First-principles data

The reaction O-WF5* + SiH4 → O-WHF4* + SiH3F (ligand swap with a co-reactant; following O-H* + WF6 → O-WF5* + HF; the grafted W is bonded to one O of the surface) on OH-terminated α-cristobalite SiO2(101), 4.9 single SiOH/nm² (1.63 nm² surface cell) was studied in r2SCAN+rVV10 (remark: not checked against measurements), where its activation barrier from the adsorbed state equals 1.02 eV, its energy of the transition state above the separated reactants equals 0.74 eV, its reverse activation energy from the adsorbed products equals 0.57 eV and its ΔE‡_overall, largest rise from any state to a subsequent one, desorption step included equals 1.02 eV. Within HSE06-D3(BJ)//r2SCAN+rVV10 with a CCSD(T) cluster correction, the etch step (*Si)(*SiH)2SiH + HF(g) → (*Si)(*SiH)SiHF + *SiH2 (HF breaking the Si-Si chain bond) on (110)-oriented silicon in which every top surface atom carries one H atom (1.25 nm² surface cell) (remark: r2SCAN+rVV10 missed its lab check on barriers) is found to have an energy barrier from the adsorbed reactants to the transition state of 2.26 eV, a ΔETS vs. isolated reactants of 2.16 eV and a reverse barrier of 2.34 eV. The etch step (*Si)2SiF2 + HF(g) + H2O(g) → (*Si)SiF3 + *SiH + H2O(g) (HF breaking the Si-Si back bond, with H2O as the proton's relay; once the site has reacted with 1 HF) on H-terminated Si0.5Ge0.5(100)-(2×1) with one H per dimer atom (reacting Si initially bonded to two F (1.60, 1.61 Å) and two Si (2.34, 2.35 Å), breaking the 2.35 Å bond, cell area 1.22 nm²) was studied in HSE06-D3(BJ)//r2SCAN+rVV10 with a ωB97M-V cluster correction (remark: r2SCAN+rVV10 missed its lab check on barriers; one random arrangement of the alloy), where its energy barrier from the adsorbed reactants to the transition state equals 1.41 eV, its ΔETS vs. isolated reactants equals 0.65 eV and its reverse activation energy relative to the adsorbed products equals 2.09 eV. The etch step (*N)2(*NH)Si(NH2) + HF(g) + HF(g) → (*N)2(*NH)SiF + HF(g) + NH3(g) (HF replacing NH2, with a second HF as the proton's relay) on β-Si3N4(0001) with surface densities of 6.0 NH2/nm² and 6.0 NH/nm² (1.50 nm² surface cell) was studied in r2SCAN+rVV10 (remark: this method missed its lab check on barriers; a higher saddle may lie on the way; the saddle covers only a later part of the step), where its activation energy barrier, intermediate as reference equals 1.15 eV and its ΔETS (relative to the separated reactants) equals -0.52 eV. Within RPBE//r2SCAN+rVV10, the etch step CF4(g) → CF3 (on 1 O) + F (on 1 Hf) (CF4 breaking its C-F bond) on clean amorphous HfO2 surface (1.19 nm² surface cell) (remark: not checked against measurements; one patch of a glass that a learned potential made) is found to have an intrinsic activation energy (relative to the adsorbed reactant) of 1.63 eV, a ΔETS (relative to the separated reactants) of 1.90 eV, a reverse barrier of 2.92 eV and an overall activation barrier (maximum energy increase from any state to a subsequent one) of 1.90 eV.